Simulation summary

Compound & Symmetry & Theory & N(E) within ~0.2 eV of EF [states/eV per atom] & Spin polarisation near the Fermi level [%] & Highest spin magnetic moment among all atomic sites [Bohr magnetons] \\
\hline
MoCdSr2S6 & I4/m, tetragonal & rSCAN & 0.531 & 77.24 & 0.927 \\